Simulation summary

compound & system & theory & remark & result \\
\hline
methylated amorphous SiO$_2$ with 2.8 × 10¹⁴ Si-CH$_3$/cm² and 1.4 × 10¹⁴ OH/cm² (SiOCH model) & reaction OH* + EtSH → SEt* + H2O (EtSH = ethanethiol), 1.45 nm² cell & rev-vdW-DF2//r2SCAN+rVV10 & not checked against measurements; one patch of a glass that a learned potential made; the slab may have a lower form & reaction energy with the products still adsorbed, referenced to the separated reactants 0.04 eV; ΔE$_{rxn}$ (separated reactants → separated products) 0.34 eV; reaction energy for desorption of the gaseous product 0.30 eV \\
V_O with 2 added F near the a-Al$_2$O$_3$/a-InGaZnO$_4$ interface & 1.2 Å into the amorphous Al2O3 from interface 1 & HSE06 & one site in one model; includes a wider rearrangement of the stack; a lower structure may be missing; not checked against measurements & reaction energy of passivation with F$_2$ as the atomic reservoir, E$_F$ at midgap of amorphous InGaZnO$_4$ (negative if exothermic) -4.00 eV; passivation energy by reaction with 2 HF molecules and release of H$_2$, negative if exothermic, Fermi level at midgap of amorphous InGaZnO$_4$ 1.81 eV \\